HSE06 hybrid DFT run on diamond cubic Si, pair made of Al at a substitutional site and N at a substitutional site, ground-state configuration in each charge state (remark: a charge isn't stable at this strain) finished: change in formation energy at a hydrostatic volume change of -1.5% (charge -1, Fermi level at the valence band top) = -139 meV, change in formation energy at -2% biaxial strain in the (001) plane in the most favourable orientation (charge -1, Fermi level at the valence band top) = -443 meV
HSE06 hybrid DFT run on 3C-SiC (No. 216), F substituting for C, ground-state configuration in each charge state (remark: not checked against measurements) finished: change in formation energy at a hydrostatic volume change of -1.5% (charge +3, Fermi level at the valence band top) = 100 meV, change in formation energy at a hydrostatic volume change of +1.5% (charge +3, Fermi level at the valence band top) = -105 meV, change in formation energy at -2% biaxial strain in the (001) plane in the most favourable orientation (charge +3, Fermi level at the valence band top) = 390 meV, change in formation energy at +2% biaxial strain in the (001) plane in the most favourable orientation (charge +3, Fermi level at the valence band top) = 225 meV, change in formation energy at -1% strain under uniaxial stress along [110] in the most favourable orientation (charge +3, Fermi level at the valence band top) = 238 meV, change in formation energy at +1% strain under uniaxial stress along [110] in the most favourable orientation (charge +3, Fermi level at the valence band top) = 57 meV
HSE06 hybrid DFT run on α-Al₂O₃ (No. 167), pair made of Si substituting for Al and an O vacancy, ground-state configuration in each charge state (remark: not checked against measurements) finished: change in formation energy at a hydrostatic volume change of -1.5% (charge +1, Fermi level at the valence band top) = -75 meV, change in formation energy at a hydrostatic volume change of +1.5% (charge +1, Fermi level at the valence band top) = 65 meV, change in formation energy at -2% biaxial strain in the (001) plane (charge +1, Fermi level at the valence band top) = -135 meV, change in formation energy at +2% biaxial strain in the (001) plane (charge +1, Fermi level at the valence band top) = 292 meV, change in formation energy at -1% strain under uniaxial stress along [100] in the most favourable orientation (charge +1, Fermi level at the valence band top) = -34 meV, change in formation energy at +1% strain under uniaxial stress along [100] in the most favourable orientation (charge +1, Fermi level at the valence band top) = 32 meV
HSE06 hybrid DFT run on wurtzite GaN (No. 186), pair made of B substituting for Ga and P substituting for N, ground-state configuration in each charge state (remark: not checked against measurements) finished: change in formation energy at a hydrostatic volume change of -1.5% (charge 0) = 22 meV, change in formation energy at a hydrostatic volume change of +1.5% (charge 0) = -24 meV, change in formation energy at -2% biaxial strain in the (001) plane (charge 0) = 51 meV, change in formation energy at +2% biaxial strain in the (001) plane (charge 0) = -57 meV, change in formation energy at -1% strain under uniaxial stress along [100] in the most favourable orientation (charge 0) = -26 meV, change in formation energy at +1% strain under uniaxial stress along [100] in the most favourable orientation (charge 0) = -26 meV